- KYVBr6 (space group P-31c): HSE06 largest absolute integrated magnetization in any V atomic sphere 2.60 μB
- Ba₂UPuO₆ (space group I4/m): HSE06 largest absolute integrated magnetization in any Pu atomic sphere 4.33 μB, largest absolute integrated magnetization in any U atomic sphere 0.92 μB
- InVO(PO4) (space group P-1): HSE06 largest absolute integrated magnetization in any V atomic sphere 1.53 μB
- SrV₄O₉ (space group P4/n): HSE06 largest absolute integrated magnetization in any V atomic sphere 0.70 μB
- MnGe₂Br₆ (space group C2/m): HSE06 largest absolute integrated magnetization in any Mn atomic sphere 4.56 μB
- Cs₃Be₂F₈ (space group R3̄m): HSE06 largest absolute integrated magnetization in any F atomic sphere 0.15 μB
- Ca₂PdAuN (space group P4/mmm): HSE06 largest absolute integrated magnetization in any N atomic sphere 0.25 μB, largest absolute integrated magnetization in any Pd atomic sphere 0.21 μB
- Cu₆MgOF₁₁ (space group P1): HSE06 largest absolute integrated magnetization in any Cu atomic sphere 0.80 μB, largest absolute integrated magnetization in any O atomic sphere 0.25 μB
- RbFe(SO4)2 (space group P-3): HSE06 largest absolute integrated magnetization in any Fe atomic sphere 4.12 μB
- CaFeF5 (space group C2/c): HSE06 largest absolute integrated magnetization in any Fe atomic sphere 4.09 μB, largest absolute integrated magnetization in any F atomic sphere 0.11 μB
- Sr2LaAl2O7 (space group I4/mmm): HSE06 largest absolute integrated magnetization in any O atomic sphere 0.24 μB
- YbYS₃ (space group Cmcm): HSE06 largest absolute integrated magnetization in any Yb atomic sphere 0.97 μB
- K₃Tl₃MnBr₈ (space group R3̄m): HSE06 largest absolute integrated magnetization in any Mn atomic sphere 4.60 μB
- Rb₃AgNi₂F₉ (space group C2/m): HSE06 largest absolute integrated magnetization in any Ni atomic sphere 1.72 μB, largest absolute integrated magnetization in any Ag atomic sphere 0.59 μB
- tavorite LiV(PO₄)F: HSE06 largest absolute integrated magnetization in any V atomic sphere 1.56 μB
- V(CO₃)₂ (space group P2₁/c): HSE06 largest absolute integrated magnetization in any V atomic sphere 0.81 μB